DFT results

r2SCAN meta-GGA gives the Co_Cu–S_Cu defect pair in cubic Cu (Fm-3m) (supercell of 108 sites, pair distance 3.59 Å, ideal sites 3.57 Å apart, 4 shared host neighbours) a shortest S-Cu distance of 2.56 Å and a displacement of S off the lattice site of 0.01 Å.